First-principles data

compound & symmetry & case & functional & remark & result \\
\hline
ferroelectric orthorhombic hafnium(IV) oxide & - & N incorporated on the O sublattice neighboring La incorporated on the Hf sublattice, lowest formation energy configuration for each q & r2SCAN meta-GGA & its two charges lie on unlike sites or axes; not checked against measurements & transition level above valence band (+1/0) 1.16 eV; pressure coefficient of the transition level's height above the valence band (+1/0) -8 meV/GPa; pressure coefficient of the transition level's depth below the conduction band (+1/0) 19 meV/GPa \\
4H-carborundum & - & Ti incorporated on the Si sublattice neighboring Ge incorporated on the Si sublattice, hk configuration on Si sites, total magnetic moment 0 μ_B for q = 0 and 1 μ_B for q = -1 & HSE06 hybrid DFT & the pair isn't bound at some charges & transition level above valence band (0/-1) 3.00 eV; transition level below conduction band (0/-1) 0.14 eV \\
ZrSiO4 & I41/amd & Au on Zr's site & r2SCAN with HSE06 band edges & spin-orbit coupling matters here, and is left out; less sure for a partly filled d or f shell; a charge may not be stable; the carriers may be the host's own; the host's gap may be too narrow & transition level above valence band (+3/+1) 0.23 eV; transition level below conduction band (+3/+1) 6.22 eV \\